Computed values

formula, symmetry, case, theory, remark, result
(001) tetragonal MnAlSi surface, P4/nmm, t_film = 11.4 Å, DFT-PBEsol, -, "near-Fermi-level density of states (DOS, window half-width ≈ 0.2 eV) 0.637 states/eV per atom; spin polarization ratio near the Fermi energy -28.03 %; largest on-site spin moment 1.703 μB"
NbNi3, -, "film with its surfaces parallel to the (0001) planes, slab thickness of about 13 Å", DFT-r2SCAN, -, "near-Fermi-level density of states (DOS, window half-width ≈ 0.2 eV) 0.457 states/eV per atom"
(110) tetragonal Ti5Mn4Co surface, P4/mmm, t_film = 8.3 Å, r²SCAN+rVV10, doubtful, "near-Fermi-level density of states (DOS, window half-width ≈ 0.2 eV) 0.861 states/eV per atom; spin polarization ratio near the Fermi energy -37.78 %; largest on-site spin moment 3.377 μB"
(11-20) rhombohedral TiNb3C3 surface, R3m, t_film = 4.6 Å, HSEsol, "doubtful: the k-mesh, or the interpolation on it, may be too coarse", "near-Fermi-level density of states (DOS, window half-width ≈ 0.2 eV) 0.413 states/eV per atom"
tetragonal Pt5NiGeSi2, I-4m2, -, HISS, -, "near-Fermi-level density of states (DOS, window half-width ≈ 0.2 eV) 0.223 states/eV per atom"
tetragonal BaAgGaGe2, I-4m2, -, DFT-HSE06, -, "near-Fermi-level density of states (DOS, window half-width ≈ 0.2 eV) 0.206 states/eV per atom"
monoclinic V2MoS6, C2/m, "freestanding sheet, 2 monolayers", HSE06+D3(BJ), doubtful, "near-Fermi-level density of states (DOS, window half-width ≈ 0.2 eV) 0.209 states/eV per atom"
VIr2Al8, Immm, "(001) surface, 11.1 Å film", DFT-PBEsol, -, "near-Fermi-level density of states (DOS, window half-width ≈ 0.2 eV) 0.464 states/eV per atom"
orthorhombic Pt2B, Pnnm, -, vdW-DF3-opt1, -, "near-Fermi-level density of states (DOS, window half-width ≈ 0.2 eV) 0.232 states/eV per atom"
(10-10) trigonal PdNiSn2 surface, P-3m1, t_film = 3.5 Å, AM05, -, "near-Fermi-level density of states (DOS, window half-width ≈ 0.2 eV) 0.704 states/eV per atom"
(100) tetragonal Ir5Rh4 surface, I4/mmm, t_film = 16.1 Å, HISS, -, "near-Fermi-level density of states (DOS, window half-width ≈ 0.2 eV) 0.755 states/eV per atom"
(110) tetragonal Nb4Ru5Zn surface, P4/mmm, t_film = 8.9 Å, r²SCAN+D3(BJ)-ATM, doubtful, "near-Fermi-level density of states (DOS, window half-width ≈ 0.2 eV) 0.582 states/eV per atom"
tetragonal Zr4FeCu3, P4/mmm, -, DFT-r2SCAN, -, "near-Fermi-level density of states (DOS, window half-width ≈ 0.2 eV) 0.705 states/eV per atom; spin polarization ratio near the Fermi energy -9.39 %; largest on-site spin moment 1.837 μB"
BaPdGa, P213, "(110) surface, 9.6 Å film", r²SCAN+SOC, -, "near-Fermi-level density of states (DOS, window half-width ≈ 0.2 eV) 0.634 states/eV per atom"
(010) orthorhombic Zr5CN4 surface, Immm, t_film = 9.1 Å, GAM, -, "near-Fermi-level density of states (DOS, window half-width ≈ 0.2 eV) 0.326 states/eV per atom"
(010) monoclinic PdTeSe surface, P21/m, t_film = 9.8 Å, DFT-HSE06, -, "near-Fermi-level density of states (DOS, window half-width ≈ 0.2 eV) 0.213 states/eV per atom"